DFT results

crystal & case & method & remark & result \\
\hline
nickel(001) on Sr-terminated strontium zirconate (101) (orthorhombic perovskite structure) & - & r2SCAN+rVV10 & this method failed a lab check: a work of adhesion's change between two substrates & work of separation 1.49 J/m²; work of adhesion (at most twice the metal's surface energy) 1.49 J/m²; contact angle 119 degrees \\
amorphous Nb0.9Nd0.1O2.4 on 4H-SiC & - & dielectric-dependent PBE0 & a learned potential made the glass; 4f levels left out & calculated insulator gap 5.385 eV \\
TmIn$_{3}$(111) [Pm$\bar{3}$m]/GST124(0001) [R$\bar{3}$m] & - & r2SCAN+rVV10 & this method failed a lab check: work of separation & work of separation 0.57 J/m² \\
a-ZrO$_{2}$ with a crystalline TaTi metal gate, with 2 O/nm² at the interface & - & DFT-r2SCAN & a learned potential made the glass; this method failed its lab check & effective work function 3.588 eV \\
cadmium germanium arsenide (100) [I$\bar{4}$2d]/silicon(110) [Fd$\bar{3}$m] & - & r2SCAN+rVV10 with HSE06 band edges & - & valence offset (film less substrate) 0.22 eV; conduction offset (film less substrate) -0.44 eV \\
C54-TiSi$_{2}$(010)//Si(001) interface, Pt on Ti site & 0.67×10¹⁴ per cm² & DFT-r2SCAN & another sort of site lies lower; the contact is strongly strained; an idealized interface; this method failed its lab check & segregation energy (from the interior of C54-TiSi2) -0.95 eV \\
iron palladium (001) [P4/mmm]/silica(100) [P4$_{1}$2$_{1}$2] & - & r2SCAN+rVV10 & - & shortest distance across 1.94 Å \\
P63/mmc Zr(10-10) on Fm-3m LiCl(100) & - & r2SCAN+rVV10 & - & shortest distance across 2.82 Å; interface dipole 1.52 eV \\
Ag(111) on KMgF3(110) (cubic perovskite structure) & - & r2SCAN+rVV10 & this method failed a lab check: a work of adhesion's change between two substrates & work of separation 0.44 J/m²; work of adhesion (at most twice the metal's surface energy) 0.44 J/m²; contact angle 130 degrees \\
silicon ditelluride (10$\bar{1}$0) [P$\bar{3}$m1]/yttrium tantalate (010) [P2/c] & - & r2SCAN+rVV10 & - & shortest distance across 3.03 Å; interface dipole -0.31 eV \\
HgZnS (31.25% Hg)/ZnMgSe (62.5% Zn), pseudomorphic on GaAs(110) & - & HSE06 + spin-orbit coupling & - & electron barrier from the first layer into the second 0.850 eV; hole barrier from the first layer into the second -0.075 eV; calculated first layer's gap 1.910 eV; calculated second layer's gap 2.685 eV \\
erbium/CdZnTe$_{2}$(110) & - & r2SCAN with HSE06 band edges & this method failed a lab check: a barrier's change between two contacts on one III–V crystal; this method failed a lab check: a barrier's change between two nitrides or other such compounds on Si or Ge; 4f levels left out & electron barrier 0.15 eV; hole barrier 1.32 eV \\
tungsten disilicide (101) [I4/mmm]/aluminum tetraoxycarbide (010) [Cmc2$_{1}$] & - & r2SCAN+rVV10 & - & shortest distance across 1.68 Å; interface dipole 0.51 eV \\
Mo2N on O-terminated diamond(001) & - & DFT-r2SCAN & - & interface energy -1.65 J/m² \\
barium titanate (100) [P4mm]/LiAlGe(110) [F$\bar{4}$3m] & - & r2SCAN+rVV10 & - & work of separation 1.22 J/m²; shortest distance across 1.89 Å; interface dipole -0.12 eV \\
P3121 Te(10-10) on Fm-3m LiBr(100) & - & r2SCAN+rVV10 with HSE06 band edges & - & valence offset (film less substrate) 2.59 eV; conduction offset (film less substrate) -3.13 eV \\
F-43m GaSb(110) on Pnma SnSe(100) & - & r2SCAN+rVV10 & - & work of separation 0.30 J/m²; shortest distance across 2.48 Å; interface dipole 0.84 eV \\
LaMg$_{3}$(100) [Fm$\bar{3}$m]/Y$_{2}$MoO$_{6}$(100) [C2/c] & - & r2SCAN+rVV10 & this method failed a lab check: work of separation & work of separation 2.26 J/m² \\
P-6m2 NbN(10-10) on R-3m KSmS2(10-14) & - & r2SCAN+rVV10 & this method failed a lab check: work of separation & work of separation 0.80 J/m² \\
P21/c As2Se3(010) on F-43m CdS(110) & - & r2SCAN+rVV10 with HSE06 band edges & - & valence offset (film less substrate) 0.53 eV; conduction offset (film less substrate) 0.39 eV \\
ruthenium dioxide (100) [P4$_{2}$/mnm] on arsenic triselenide (010) [P2$_{1}$/c] & - & r2SCAN+rVV10 with HSE06 band edges & this method failed a lab check: a barrier's change between two metals on one substrate & electron barrier 1.52 eV; hole barrier 0.44 eV \\
Pt$_{7}$Cu/gallium arsenide (110) & - & DFT-r2SCAN & - & interface energy -0.04 J/m² \\
CaPtO$_{3}$(001) [Cmcm]/SiC$_{2}$N$_{4}$(100) [Pn$\bar{3}$m] & - & r2SCAN+rVV10 & - & shortest distance across 1.58 Å \\
calcium cyanamide (01$\bar{1}$2) [R$\bar{3}$m]/calcium hydride bromide (001) [P4/nmm] & - & r2SCAN+rVV10 with HSE06 band edges & - & valence offset (film less substrate) 2.02 eV; conduction offset (film less substrate) 1.72 eV \\